LDA run on Pt8GeSi7 in Pm finished: electronic density of states near the Fermi level (within about 0.4 eV) = 0.255 states/eV per atom
r²SCAN run on AlMn2ScAs in I4mm, tetragonal, ferromagnetically ordered finished: electronic density of states near the Fermi level (within about 0.4 eV) = 0.573 states/eV per atom, spin polarisation in the vicinity of the Fermi level = -23.03 %, maximum spin magnetic moment on a single atom = 2.645 Bohr magnetons
PBEsol run on H3Cu2O3Br in R-3m, rhombohedral, using the H3Cu2O3Cl cell parameters finished: electronic density of states near the Fermi level (within about 0.4 eV) = 0.431 states/eV per atom
PBE run on MnCdTe2 in C2/m, monoclinic finished: electronic density of states near the Fermi level (within about 0.4 eV) = 0.383 states/eV per atom, maximum spin magnetic moment on a single atom = 4.087 Bohr magnetons
LDA run on Ta2SrLi2S7 in I4/mmm, tetragonal, at 8 GPa (remark: doubtful: the average over energy may be far from the value at the Fermi level itself, and can even change the other way) finished: electronic density of states near the Fermi level (within about 0.4 eV) = 0.160 states/eV per atom
SCAN run on SnHf5N6 in C2/m, monoclinic finished: electronic density of states near the Fermi level (within about 0.4 eV) = 0.268 states/eV per atom
PBEsol run on FeTi4S8 in C2/m, monoclinic finished: electronic density of states near the Fermi level (within about 0.4 eV) = 0.471 states/eV per atom
r²SCAN run on Ti2CN in R-3m, rhombohedral finished: electronic density of states near the Fermi level (within about 0.4 eV) = 0.305 states/eV per atom, energy per atom referenced to the P-3m1 atomic arrangement = -20.77 meV per atom